Simulation summary

Task: estimate the DFT (LDA) result for P substituting for Se (6-fold site) in Bi8Se3 in C2/m (1 in 9) (remark: doubtful: it includes the strain energy of another functional's geometry).
Answer: substitution energy 1.0 eV

Q: What does hybrid DFT (HSE06) give for Bi3SeS3(010) in P21/m, monoclinic (7.7 Å thick)?
A: The calculated min. direct gap is 0.999 eV.